{"compound": "Ca2HfBiO6", "space_group": "R3, #146", "method": "r²SCAN", "electronic density of states near the Fermi level (within about 0.2 eV) [states/eV per atom]": 0.364}
{"compound": "Ni2In-type MnFeGe", "method": "optB88-vdW", "electronic density of states near the Fermi level (within about 0.2 eV) [states/eV per atom]": 1.212, "degree of spin polarisation around EF [%]": -27.08, "max. atomic spin moment ms [μB]": 2.639}
{"compound": "HfNi2Ru4Zn", "space_group": "Amm2", "system": "-0.75% biaxial strain in the (001) plane", "method": "r²SCAN", "electronic density of states near the Fermi level (within about 0.2 eV) [states/eV per atom]": 0.878, "E(ε) − E(0) [meV/atom]": 1.573, "average in-plane normal stress (+ tensile, − compressive) [GPa]": -2.471}
{"compound": "NbW8", "space_group": "I4/mmm, #139", "system": "ε_biax = -3% in the (001) plane", "method": "GGA-PBEsol", "electronic density of states near the Fermi level (within about 0.2 eV) [states/eV per atom]": 0.405, "E(ε) − E(0) [meV/atom]": 54.33, "average in-plane normal stress (+ tensile, − compressive) [GPa]": -18.52}
{"compound": "Hf2FeCo6", "space_group": "C2/m, #12", "system": "ε_biax = +3% in the (010) plane", "method": "GGA-PBEsol", "electronic density of states near the Fermi level (within about 0.2 eV) [states/eV per atom]": 1.384, "degree of spin polarisation around EF [%]": -53.03, "max. atomic spin moment ms [μB]": 1.992, "average in-plane normal stress (+ tensile, − compressive) [GPa]": 8.619}
{"compound": "W4Ru3Ir", "space_group": "Fmm2, #42", "method": "SCAN", "electronic density of states near the Fermi level (within about 0.2 eV) [states/eV per atom]": 0.934}
{"compound": "Ti2Ir", "space_group": "I4/mcm, #140", "method": "GGA-PBEsol", "electronic density of states near the Fermi level (within about 0.2 eV) [states/eV per atom]": 1.381}
{"compound": "Hf3InP", "space_group": "Cmcm, #63", "system": "uniaxially strained by +0.8% along [010]", "method": "HSE", "electronic density of states near the Fermi level (within about 0.2 eV) [states/eV per atom]": 0.512}
{"compound": "hexagonal ZrO", "space_group": "P-62m, #189", "system": "ε_biax = +1% in the (0001) plane", "method": "MGGAC", "electronic density of states near the Fermi level (within about 0.2 eV) [states/eV per atom]": 0.028}
{"compound": "bcc La", "method": "GGA-PBEsol", "electronic density of states near the Fermi level (within about 0.2 eV) [states/eV per atom]": 2.883, "Fermi velocity averaged over the Fermi surface [10⁵ m/s]": 2.968}
{"compound": "MgLa2CoC", "space_group": "P4/mmm, #123", "system": "at a pressure of 8 GPa", "method": "HSE", "electronic density of states near the Fermi level (within about 0.2 eV) [states/eV per atom]": 0.485}
{"compound": "Y3PdZn2", "space_group": "P4/mmm", "system": "+1.2% uniaxial strain along [001]", "method": "DFT-LDA", "electronic density of states near the Fermi level (within about 0.2 eV) [states/eV per atom]": 0.719}
{"compound": "BaPdZn3", "space_group": "Pm-3m, #221", "method": "GGA-PBEsol", "electronic density of states near the Fermi level (within about 0.2 eV) [states/eV per atom]": 0.553, "Voigt–Reuss–Hill shear modulus [GPa]": 23.98, "E_Hill [GPa]": 63.73, "C11 [GPa]": 154.7, "C12 [GPa]": 15.79, "C44 [GPa]": 9.48}
{"compound": "HfScLiCuSn4", "space_group": "Pmm2, #25", "method": "r²SCAN", "electronic density of states near the Fermi level (within about 0.2 eV) [states/eV per atom]": 0.452}
{"compound": "MnGaGe", "space_group": "P4/nmm", "system": "+3.6% biaxial strain in the (001) plane", "method": "WC", "electronic density of states near the Fermi level (within about 0.2 eV) [states/eV per atom]": 0.795, "degree of spin polarisation around EF [%]": -62.63, "max. atomic spin moment ms [μB]": 1.609, "magnetocrystalline anisotropy energy (positive for an easy axis) [meV/atom]": 0.060, "K_MCA (> 0 for an easy axis) [MJ/m³]": 0.622, "atomic orbital magnetic moment (most magnetic element) [μB]": 0.033, "measured": "unstrained MnGaGe (Cu2Sb type, P4/nmm): ordered moment 1.66 μB (for Mn, M(I) site)"}
{"compound": "Sr2OsBiO6", "space_group": "R-3, #148", "method": "DFT-LDA", "electronic density of states near the Fermi level (within about 0.2 eV) [states/eV per atom]": 0.355, "degree of spin polarisation around EF [%]": -13.79, "max. atomic spin moment ms [μB]": 1.598}
{"compound": "Ti2Ge3", "space_group": "C2/m, #12", "method": "GGA-PBEsol", "electronic density of states near the Fermi level (within about 0.2 eV) [states/eV per atom]": 0.437}
{"compound": "Pd2CoSn4", "space_group": "C2/m, #12", "method": "DFT-LDA", "electronic density of states near the Fermi level (within about 0.2 eV) [states/eV per atom]": 0.489}
{"compound": "ZrTaAg8", "space_group": "Cmmm, #65", "method": "GGA-PBEsol", "electronic density of states near the Fermi level (within about 0.2 eV) [states/eV per atom]": 0.607}
{"compound": "TiFe2B4", "space_group": "Immm, #71", "system": "using the TiIr2B4 cell parameters", "method": "r²SCAN", "remark": "doubtful", "electronic density of states near the Fermi level (within about 0.2 eV) [states/eV per atom]": 0.340}
{"compound": "In2BiTe", "space_group": "R-3m, #166", "method": "rMS-RPBEl", "electronic density of states near the Fermi level (within about 0.2 eV) [states/eV per atom]": 0.373, "Fermi velocity averaged over the Fermi surface [10⁵ m/s]": 10.12}
{"compound": "HfSe", "space_group": "P63/mmc", "system": "on the lattice of TiSe", "method": "HSE", "electronic density of states near the Fermi level (within about 0.2 eV) [states/eV per atom]": 0.251, "Fermi velocity averaged over the Fermi surface [10⁵ m/s]": 5.709}
{"compound": "LaPtSn2Si", "space_group": "I4mm, #107", "system": "using the LaPtGe2Si cell parameters", "method": "r2SCAN+SOC", "electronic density of states near the Fermi level (within about 0.2 eV) [states/eV per atom]": 0.262}
{"compound": "Rh5PtNi4", "space_group": "P3m1, #156", "system": "uniaxially strained by -1.2% along [0001]", "method": "GGA-PBEsol", "electronic density of states near the Fermi level (within about 0.2 eV) [states/eV per atom]": 1.840, "degree of spin polarisation around EF [%]": -16.80, "max. atomic spin moment ms [μB]": 0.788, "E(ε) − E(0) [meV/atom]": 1.676, "uniaxial normal stress (compression negative) [GPa]": -3.683}
{"compound": "WAl2", "space_group": "P6422", "method": "rev-vdW-DF2", "electronic density of states near the Fermi level (within about 0.2 eV) [states/eV per atom]": 0.745}
{"compound": "MgLa2MoO6", "space_group": "R-3, #148", "method": "PBEsol+SOC", "electronic density of states near the Fermi level (within about 0.2 eV) [states/eV per atom]": 0.444, "max. atomic spin moment ms [μB]": 1.471, "largest orbital moment magnitude on any atom [μB]": 0.124}
{"compound": "Zr2Co3Ni", "space_group": "R-3m, #166", "system": "ε_biax = +1.5% in the (10-10) plane", "method": "mBEEF", "electronic density of states near the Fermi level (within about 0.2 eV) [states/eV per atom]": 1.252}
{"compound": "LiMg2La", "space_group": "Fm-3m, #225", "method": "PBEsol+SOC", "electronic density of states near the Fermi level (within about 0.2 eV) [states/eV per atom]": 0.611}
{"compound": "Ti2MoGe6", "space_group": "C222", "method": "DFT-LDA", "electronic density of states near the Fermi level (within about 0.2 eV) [states/eV per atom]": 0.316}
{"compound": "Fe7Co2", "space_group": "P-3m1", "method": "GGA-PBEsol", "electronic density of states near the Fermi level (within about 0.2 eV) [states/eV per atom]": 0.642, "degree of spin polarisation around EF [%]": 13.31, "max. atomic spin moment ms [μB]": 2.539, "magnetocrystalline anisotropy energy (positive for an easy axis) [meV/atom]": -0.002, "K_MCA (> 0 for an easy axis) [MJ/m³]": -0.027, "atomic orbital magnetic moment (most magnetic element) [μB]": 0.048}
{"compound": "Ir7Ge", "space_group": "Fm-3m, #225", "method": "SCAN+rVV10", "electronic density of states near the Fermi level (within about 0.2 eV) [states/eV per atom]": 0.686}
{"compound": "PbZnTe2", "space_group": "P4/mmm, #123", "method": "r²SCAN", "electronic density of states near the Fermi level (within about 0.2 eV) [states/eV per atom]": 0.265, "Fermi velocity averaged over the Fermi surface [10⁵ m/s]": 6.034}